Simulation summary

FeCoZn (space group I4mm), (100) surface, 11.4 Å film | r2SCAN | surface energy 2.11 J/m2
AuPd8Sr3 (space group No. 12), V_{Sr}⁰ (20-fold site), 36-atom cell | r2SCAN | average outward movement of the atoms coordinating the defect site -0.085 Å | largest host-atom relaxation distance 0.412 Å
CsF6FeGa(11-20) slab (space group No. 149), 8.1 Å film | HISS | calculated VBM–CBM gap 4.91 eV
Ga2Pt2Zn(100) slab (space group No. 127), 3.5 Å film | HSE06 (remark: doubtful) | WF 4.40 eV
Au6HfMg5 (space group No. 2), Hf_{Mg}⁰ (site 1 of 3), 24-atom cell, from the pure elements | BEEF-vdW | energy of formation 0.69 eV
HfIr4TiZn2 (space group No. 123), Zr_{Ti}, 1 in 4 | r2SCAN (remark: doubtful: the average over energy may be far from the value at the Fermi level itself, and can even change the other way) | N(E) within ~0.4 eV of EF 0.173 states/eV per atom
AgCl6Cs2Ir(110) slab (space group No. 225), 14.2 Å film | sX-LDA | VBM depth below vacuum 6.81 eV
NiPd2Te4(001) slab (space group No. 12), 11.6 Å film | r2SCAN | surface energy 0.71 J/m2